{"compound": "H at a regular Si–Si bond near the interface of SiO2 on Si0.5Ge0.5(001) held at the Si lattice constant by strain", "system": "in the Si0.5Ge0.5, 1.6 Å away from interface 1", "method": "hybrid DFT (HSE06)", "remark": "one site in one model; its depth differs with its charge; not checked against measurements", "binding energy (positive if bound) relative to interstitial H 8.4 Å into the Si0.5Ge0.5 (Fermi level at mid-gap of Si0.5Ge0.5) [eV]": 0.17, "binding energy (positive if bound) relative to interstitial H 8.4 Å into the Si0.5Ge0.5 (Fermi level at the CBM of Si0.5Ge0.5) [eV]": 0.17}